Calculated properties

Within r2SCAN meta-GGA, LiAlSi2O6·H2O (space group P1) (remark: signs depend on the cell's orientation) is found to have an EO coefficient r52 of 0.21 pm/V, an EO coefficient r33 of -0.16 pm/V, an EO coefficient r42 of 0.14 pm/V, an EO coefficient r61 of -0.12 pm/V, an EO coefficient r62 of -0.12 pm/V and an EO coefficient r21 of -0.09 pm/V. Within r2SCAN and r2SCAN+rVV10, YInTeS (space group R3m, No. 160) (remark: signs depend on the cell's orientation) is found to have an EO coefficient r22 of -6.26 pm/V, an EO coefficient r33 of 4.05 pm/V, an EO coefficient r13 of 0.43 pm/V and an EO coefficient r51 of -0.02 pm/V. Ti2Pt2AlSb (space group I-42d, No. 122) was studied in r2SCAN meta-GGA (remark: signs depend on the cell's orientation), where its EO coefficient r63 equals 1.42 pm/V and its EO coefficient r41 equals 1.37 pm/V. defect chalcopyrite ZnGa2Te4 was studied in r2SCAN and r2SCAN+rVV10 (remark: signs depend on the cell's orientation), where its EO coefficient r41 equals -4.89 pm/V, its EO coefficient r63 equals -4.87 pm/V, its EO coefficient r51 equals 0.84 pm/V and its EO coefficient r13 equals 0.70 pm/V. Within r2SCAN and r2SCAN+rVV10, GaS (space group P-6m2, No. 187) (remark: signs depend on the cell's orientation) is found to have an EO coefficient r22 of 1.88 pm/V. Within r2SCAN meta-GGA, AlVO4 (space group I-4, No. 82) (remark: signs depend on the cell's orientation) is found to have an EO coefficient r51 of -2.45 pm/V, an EO coefficient r13 of -2.21 pm/V, an EO coefficient r41 of -0.31 pm/V and an EO coefficient r63 of -0.31 pm/V. Within r2SCAN and r2SCAN+rVV10, Sn3As4 (space group P-43m, No. 215) (remark: signs depend on the cell's orientation) is found to have an EO coefficient r41 of -4.38 pm/V. Zr3O3N2 (space group Cm, No. 8) was studied in r2SCAN meta-GGA (remark: signs depend on the cell's orientation), where its EO coefficient r62 equals 3.14 pm/V, its EO coefficient r53 equals -2.59 pm/V, its EO coefficient r21 equals 2.08 pm/V, its EO coefficient r31 equals -1.48 pm/V, its EO coefficient r11 equals 1.32 pm/V and its EO coefficient r23 equals 0.94 pm/V. HgCd7Te8 (space group F-43m) was studied in r2SCAN and r2SCAN+rVV10 (remark: signs depend on the cell's orientation), where its EO coefficient r41 equals 7.41 pm/V. NaSb3F10 (space group P63) was studied in r2SCAN meta-GGA (remark: signs depend on the cell's orientation), where its EO coefficient r33 equals -3.70 pm/V, its EO coefficient r51 equals -2.14 pm/V, its EO coefficient r41 equals 1.14 pm/V and its EO coefficient r13 equals 0.26 pm/V. Within r2SCAN meta-GGA, Sr3La4O9 (space group Cc, No. 9) (remark: signs depend on the cell's orientation) is found to have an EO coefficient r11 of 3.39 pm/V, an EO coefficient r13 of -2.05 pm/V, an EO coefficient r33 of 1.53 pm/V, an EO coefficient r31 of -0.72 pm/V, an EO coefficient r62 of -0.53 pm/V and an EO coefficient r21 of -0.51 pm/V. wurtzite-derived Zn3MoN4 was studied in r2SCAN meta-GGA (remark: signs depend on the cell's orientation), where its EO coefficient r51 equals -1.95 pm/V, its EO coefficient r13 equals -1.94 pm/V, its EO coefficient r33 equals 1.90 pm/V, its EO coefficient r23 equals -1.67 pm/V and its EO coefficient r42 equals -1.46 pm/V.